Simulation summary

Compound & Case & Functional & Remark & Result \\
\hline
W on a Ni site at the Σ9 (221)[1-10] symmetric tilt grain boundary of CsCl-structured NiAl & substituting for Ni 2.8 Å from the boundary plane, one solute atom per 0.74 nm² & r2SCAN & not checked against measurements & E_seg relative to a substitutional site in bulk NiAl (negative if bound) 0.09 eV \\
substitutional Mo on Ni sites at the NiAl(110)/O-terminated α-quartz SiO2(0001) coincidence interface & substituting for Ni 3.1 Å from the interface plane, one solute atom per 1.74 nm², matched at 15:8 surface cells, rotated by 30°, SiO2 strained by 2.9% and 0.8% & r2SCAN & not checked against measurements; an idealized interface, with no sites tried inside the SiO2; the partner has distorted & E_seg relative to a substitutional site in bulk NiAl (negative if bound) -0.55 eV \\
W_Al substitutional defect at the NiAl(110)/Ru(0001) coincidence-lattice interface & one solute atom per 0.93 nm², matched at 8:15 surface cells, rotated by 30°, Ru strained by -0.2% and -2.2% & r2SCAN & not checked against measurements; an idealized interface, with no sites tried inside the Ru & segregation energy at the most stable site, relative to a substitutional site in bulk NiAl (negative = favorable segregation) -0.70 eV \\